Simulation summary

compound  case  method  remark  only stable charge state within the gap of amorphous La₂O₃ [e]
La on Si's site near the interface of amorphous La2O3 on amorphous SiO2  3.0 Å into the amorphous SiO2 from interface 1, at a site bonded to 4 O  TASK  one site in one model; shallow levels aren't counted; includes a wider rearrangement of the stack  -1